compound  symmetry  lab value  theory  density [g cm⁻³]  E_coh per atom [eV/atom]
chalcopyrite AgGaSe2  I-42d  density = 5.84 g/cm³ (chalcopyrite, X-ray), cohesive energy = 3.651 eV per atom (mass spectrometry)  PBE  5.41  3.05